Computed values

gaseous InCl(OiPr), name: chloro(isopropoxo)indium
functional: PBE0-D3(BJ)//ωB97X-D3(BJ)
remark: not checked against measurements
ionisation energy (vertical): 8.33 eV
vertical EA: 2.16 eV
adiabatic EA: 2.85 eV
anion vertical detachment energy: 3.29 eV

product adduct of the vapor-phase abstraction step GaF3 + H → GaF2 + HF, 2S+1 = 2
functional: ωB97M-V//ωB97X-D3(BJ)
remark: not checked against measurements
H − H(separated reactants) at 298 K: -94.6 kJ/mol

isolated neutral As–Nb diatomic system, lowest-energy state found, zero impact parameter, as a function of c.m. collision energy
functional: scalar-relativistic ωB97M-V
remark: not checked against measurements
r_min(E = 1 eV): 1.810 angstrom
r_min(E = 3 eV): 1.739 angstrom
r_min(E = 10 eV): 1.592 angstrom
r_min(E = 30 eV): 1.382 angstrom
r_min(E = 100 eV): 1.109 angstrom
r_min(E = 300 eV): 0.855 angstrom

half-Heusler LiInSn, r2SCAN lattice parameters and atomic positions
functional: r2SCAN + Boltzmann transport with a constant mean free path
remark: not checked against measurements; its Fermi surface is small, so slight doping could change this greatly
transverse orbital magnetoresistance Δρ/ρ at Bλ = 100 T nm (averaged over three axes): 9.5 %
transverse orbital magnetoresistance Δρ/ρ at Bλ = 1000 T nm (averaged over three axes): 370 %
longitudinal orbital magnetoresistance Δρ/ρ at Bℓ = 100 T nm, averaged over three axes: 7.9 %
longitudinal orbital magnetoresistance Δρ/ρ at Bℓ = 1000 T nm, averaged over three axes: 150 %

bare GaN (11-20) surface, reaction AlCl3(g) → AlCl2* + Cl* (dissociative adsorption; AlCl2 goes to the N atom and Cl to the Ga atom) at two bonded surface atoms (bare Ga and bare N), 1.14 nm² supercell
functional: r2SCAN+rVV10
remark: not checked against measurements
reactant adsorption energy (negative if bound): -3.52 eV
product energy relative to the isolated reactants: -2.05 eV

interstitially incorporated Ca in H-containing amorphous SiBCN (8% H), averaged over the lowest-energy site in each cell
functional: PBEsol on r2SCAN geometries
remark: not checked against measurements; the glass is a bond-switching model; the guest binds to a flaw of the glass in some cells; a charge between them is left out, as it didn't stay on the guest
(0/2+) thermodynamic transition level above the valence band edge: 0.32 eV

low-cristobalite SiO2 (101) facet terminated by single silanols at 4.9/nm², I atom (in HHfI2O; bonded to Hf; one of 2 alike) of the adsorbed product of the step O-HfI3* + H2O → O-HfI2(OH)* + HI (earlier: HfI4 binds at O-H and loses I as HI), surface coverage 0.61 nm⁻²
functional: PBEsol ΔSCF on r2SCAN+rVV10 geometries
remark: not checked against measurements; the product may have lower forms
I 3d5/2 BE shift (reference: I attached to Hf in HfI4 vapor): -0.95 eV

zinc-blende GeSi (F-43m), interstitial Cu, ordered model, charge +1
functional: r2SCAN
remark: rough, as an atom is too loosely held to be harmonic
diagonal element of the isotropic on-site force-constant matrix of Cu: 2.2 eV/Å²

Si(100)-(2×1), with one H on each dimer atom, reaction Si-H* + Ru(EtCp)2 → Si-Ru(EtCp)* + EtCpH (Ru(EtCp)2 = bis(ethylcyclopentadienyl)ruthenium) at a full inhibitor layer of butylphosphonic acid (bound by BuPO3H2 + H* → PC4H10O3* + H2; 5.1 per nm²), less one molecule per cell,, 1.18 nm² cell, gas at 10 Pa
functional: transition-state theory on optB88-vdW//r2SCAN+rVV10
remark: not checked against measurements; a structure isn't fully relaxed; a surface atom is drawn up, over an unknown barrier; from a constrained structure, not a true saddle; its electronic state is in doubt; other bonds change too; with estimated vibrations
log10 of the surface reaction rate constant relative to the adsorbed state, k in s⁻¹, T = 250 °C: -50.9

the gas-phase dissociative electron attachment e⁻ + Ta(O)H → TaO⁻ + H
functional: CCSD(T)//ωB97X-D3(BJ)
remark: not checked against measurements; a ground state's spin is unsure
thermodynamic threshold (T = 0 K): 1.51 eV

chlorinated (-111)-oriented slab of monoclinic HfO2 with 9.2 × 10¹⁴ chlorine atoms per cm², reaction Hf* + 4 Cl* + HBr(g) → Hf vacancy + HfCl3Br(g) + HCl(g) at a top Hf atom (originally bonded to 4 O and 3 Cl), 1.31 nm² surface cell
functional: HSE06-D3(BJ)//r2SCAN+rVV10
remark: r2SCAN+rVV10 missed its lab check on which materials etch; includes the strain of a crowded layer; may include a rearrangement of the surface
ΔE_rxn per atom removed (overall reaction): 1.86 eV

gas-phase reaction CH3CH2CH2CH3 → CH3CH2CH2 + CH3
functional: optB88-vdW//PBE0-D3(BJ)
remark: not checked against measurements
reaction enthalpy at 298 K: 358.3 kJ/mol

aqueous cleavage of the Si-H bond of SiH-H on an edge of a ten-atom cage cut from silicon and capped with H, as on a (100) face (a cluster model of silicon) by OH⁻, 3 additional explicit H₂O, etchant at 1 mol L⁻¹, associative reaction path
functional: LC-ωPBE-D3(BJ)/SMD//B3LYP-D4
remark: this method missed its lab check; in ωB97M-V/SMD it lies below a neighboring minimum, so is no barrier from that side
ΔG‡ for H transfer via TS3 measured from the separated reactants at 25 °C: 55.3 kJ/mol

isolated slab with 6 metal-atom layers built from bulk P21/c ZrO2 in the (001) orientation, 1 HCl adsorbed on each surface per 27 Å² cell
functional: PBEsol on r2SCAN+rVV10 geometries
remark: not checked against measurements
surface energy per unit area (mean of both faces, relative to the crystal and free HCl at 0 K): 0.4 J m-2
E − E_ref (ref.: bulk monoclinic P21/c with isolated HCl at 0 K): 119.2 meV per cation
adsorption energy per HCl relative to the bare film (negative if favorable): -1.877 eV

outward diffusion of H at the Si-terminated MnP-type RhSi(011) surface, axes b < a < c, 1.3 H atoms/nm², from its most stable site 2.15 to 4.3 Å deep to that up to 2.15 Å deep
functional: BEEF-vdW on rescaled rev-vdW-DF2 geometries
remark: not checked against measurements
overall electronic energy barrier (w/o ZPVE): 0.38 eV

CH3OH* → CH3* + OH* on Al-terminated γ-TiAl(110)
functional: optB88-vdW//rev-vdW-DF2
remark: the same calculation in rev-vdW-DF2 missed its lab check; the program warned about an electronic state
barrier height from the adsorbed reactant to the transition state: 1.02 eV
apparent activation energy relative to the gas-phase reactant: 0.28 eV

gaseous GeCl2(NH3), name: amminedichlorogermanium
functional: ωB97M-V without VV10//ωB97X-D3(BJ)
dipole moment μ: 5.49 D

bixbyite indium oxide (Ia-3, No. 206), Cl_i
functional: DD-RSH-CAM
d_min(Cl–O), q = +3: 1.55 angstrom
d_min(Cl–O), q = +1: 1.80 angstrom
d_min(Cl–In), q = -1: 2.45 angstrom

gaseous Mn(CO)3, name: tricarbonylmanganese
functional: r2SCAN-D4//ωB97X-D3(BJ)
remark: not checked against measurements; a ground state's spin is unsure
adiabatic EA: 1.67 eV

amorphous In-Ga-Zn oxide (In:Ga:Zn = 2:1:1), O atom (bonded to 3 In at 2.02 to 2.11 Å), defect-free, quenched sample 7
functional: r2SCAN
remark: such values missed their lab check; a learned potential made the glass
¹⁷O quadrupole coupling C_Q (eQV_zz/h): 4.99 MHz
quadrupole asymmetry parameter η: 0.66

a-InGaZnO4 obtained at a quenching rate of 3 K ps⁻¹, O atom (bonded to 1 In, 2 Ga and 1 Zn; 3.17 Å from the defect) at an O vacancy holding one H (charge -1; as H on metal; the missing O was bonded to 2 In and 1 Ga; nearest metals Ga at 1.5 Å, In at 1.8 Å, In at 2.3 Å, Zn at 3.1 Å and Zn at 3.2 Å)
functional: r2SCAN
remark: such values missed their lab check; a learned potential made the glass; it may ionize in a larger cell; metals trap two of the electrons, and in HSE06 such forms are almost never as stable as charge +1
¹⁷O quadrupole coupling C_Q (eQV_zz/h): 1.68 MHz
quadrupole asymmetry parameter η: 0.47

gas-phase dissociative ionization e⁻ + TeH(SiMe3) → Te(SiMe3) + H⁺ + 2 e⁻
functional: B2GP-PLYP-D3(BJ)//ωB97X-D3(BJ)
remark: not checked against measurements
thermodynamic threshold (T = 0 K): 16.23 eV

In-terminated InP(001)/Al2O3 heterostructure, O atom (bonded to 2 Al at 1.81 to 1.85 Å and 1 In at 2.14 Å; 0.7 Å into the amorphous Al2O3 from the interface) in a stack
functional: r2SCAN ΔSCF on HSE06 geometries
remark: atoms' shifts narrowly missed their lab check; one small model of the interface
core-level shift (CLS) of O 1s from its mean binding energy at interior sites of the amorphous Al2O3: -0.43 eV

β-Si3N4(0001) with 6.0 Si-H and 6.0 NH per nm², reaction Si-H* + aniline → Si-NHPh* + H2, 1.50 nm² cell
functional: r2SCAN+rVV10
Bader charge on the reacting Si atom in the transition state: 3.15 e
Bader charge on the reacting N atom in the transition state: -1.40 e